DFT results

| crystal | space group | case | method | remark | result |
|---|---|---|---|---|---|
| alpha-aluminum(III) oxide | - | Si incorporated on the Al sublattice adjacent to interstitial H, μ_tot(q = +1) = 1 μB, μ_tot(q = 0) = 0 μB, q = +1 in a metastable atomic configuration | r²SCAN | one charge is never the lowest (negative U); such energies were too low in their lab check | vertical PL energy, conduction band electron captured by the defect at q = +1 1.11 eV; vertical defect-to-conduction-band transition energy, initial charge 0 5.88 eV; vertical emission energy for recombination of a valence band hole with the defect in charge state 0 1.27 eV; vertical optical transition energy for hole ionization at q = +1 6.04 eV |
| sphalerite zinc monoselenide | - | interstitial H, spin-polarized, total moment 1 μB at charge state 0 and 0 μB at charge state -1 | HISS | one charge is never the lowest (negative U); such values missed their lab check | vertical PL energy, conduction band electron captured by the defect at q = 0 0.29 eV; vertical defect-to-conduction-band transition energy, initial charge -1 2.44 eV; vertical emission energy for recombination of a valence band hole with the defect in charge state -1 0.42 eV; vertical optical transition energy for hole ionization at q = 0 2.57 eV |
| sphalerite-type cadmium(II) telluride | - | Pd incorporated on the Cd sublattice, spin-polarized, total moment 2 μB at charge state 0 and 1 μB at charge state -1 | DD-r2SCAN | such values missed their lab check | vertical PL energy, conduction band electron captured by the defect at q = 0 0.68 eV; vertical defect-to-conduction-band transition energy, initial charge -1 1.07 eV; vertical emission energy for recombination of a valence band hole with the defect in charge state -1 0.72 eV; vertical optical transition energy for hole ionization at q = 0 1.12 eV |
| alpha-quartz SiO2 | P3221 | F on O's site next to Hf on Si's site, net spin 0 μB at charge +1 and 1 μB at charge 0, in a metastable form at charge +1 | DD-r2SCAN | it has rearranged away from the named sites; one charge is never the lowest (negative U); such values missed their lab check | vertical PL energy, conduction band electron captured by the defect at q = +1 0.93 eV; vertical defect-to-conduction-band transition energy, initial charge 0 7.44 eV; vertical emission energy for recombination of a valence band hole with the defect in charge state 0 3.14 eV; vertical optical transition energy for hole ionization at q = +1 9.65 eV |